Simulation summary

With PBE, we obtain for Ge3CSi12 (Pm) (remark: doubtful: it includes the strain energy of another functional's geometry) an energy of mixing from GeSi3 and CSi3 in the R3m structure of 46.39 meV/atom.